PBEsol on HSE06 geometries run on wurtzite GaN, P-Li pair (P_N–Li_Ga), charge -1, spin 1/2, about C3v symmetry, nucleus: Ga with 4 N at 1.90 to 1.97 Å and 1 Li at 2.69 Å, 4.7 Å from the atom with the most spin, mean of 3 alike finished: ⁶⁹Ga quadrupolar coupling constant C_Q = -9.90 MHz, N↑ − N↓ in the atom's Voronoi cell = 0.006 electrons